{"compound": "thermal ALD of Ru on Ru(0001) from Ru(CH2CHCH2)2(cod), then NH3, then H2", "system": "doses: 10 Pa for 2 s then 100 Pa for 10 s then 100 Pa for 10 s, with 5 s purges, cod: 1,5-cyclooctadiene", "method": "a mean-field microkinetic model on rev-vdW-DF2 (worse than guessing on published processes)", "remark": "this model missed its lab check; the model has no sink for the precursor's carbon, so any that stays limits growth; self-limited growth, with solid C favoured", "net Ru GPC at 400 °C [atoms/nm²]": 0.51}
{"compound": "gas-phase reaction between MoO2I2 and H2 yielding the addition product MoH(O)(OH)I2", "method": "CCSD(T)//ωB97X-D3(BJ)", "remark": "not checked against measurements; its basis overbinds saddles with such heavy atoms, so the barrier is probably too low", "ΔH‡ (298 K, singlet path, vs. separated reactants) [kJ mol⁻¹]": 176.6}
{"compound": "zircon-type HfSiO4", "system": "Sb at the Hf position, charge -1, atom: Si with 4 O at 1.61 to 1.63 Å, 3.0 Å from the defect", "method": "r²SCAN", "ground-state Bader charge of Si [e]": 3.19, "Si Bader charge variation ΔQ with respect to the perfect lattice [e]": 0.00}
{"compound": "amorphous In-Ga-Zn oxide (In:Ga:Zn = 10:1:1)", "system": "O atom (bonded to 3 In; 3.69 Å from the defect) at an O vacancy (charge 0; the missing O was bonded to 3 In; nearest metals In at 1.4 Å, In at 2.1 Å, In at 2.2 Å, In at 3.2 Å and In at 3.6 Å)", "method": "LAK on r²SCAN geometries", "remark": "such values missed their lab check; a learned potential made the glass", "nuclear quadrupole coupling constant C_Q of ¹⁷O [MHz]": 3.91}